First-principles data

With HSE06 hybrid DFT, we obtain for a Zn vacancy with added 2 H near the interface of amorphous Al2O3 on amorphous InGaZn4O7 (2.4 Å into the amorphous InGaZn4O7 from interface 1) (remark: one site in one model; the glass itself may hold the carrier; this method missed its lab check) an ε(+1/0) − E$_{VBM}$, a-InGaZn$_4$O$_7$ of 0.29 eV.

Calculations on O vacancy with added N near the amorphous HfO$_2$/amorphous InGaZn$_4$O$_7$ interface (1.0 Å deep in a-HfO$_2$, measured from interface 1) with HSE06 hybrid DFT (remark: one site in one model; a metastable level; the glass itself may hold the carrier; this method missed its lab check) yield an ε(0/-1) − E$_{VBM}$, a-InGaZn$_4$O$_7$ of 2.11 eV.